rev-vdW-DF2 predicts that CH3C(O)NC on Ni(111) has a nearest surface Ni distance from adsorbate C of 1.88 Å, a nearest surface Ni distance from adsorbate O of 1.94 Å, a length of the longest C-N bond within the adsorbed species of 1.35 Å, a r(C–C) within the adsorbate of 1.50 Å, a r(C–H) within the adsorbate of 1.10 Å and a r(C–O) within the adsorbate of 1.27 Å.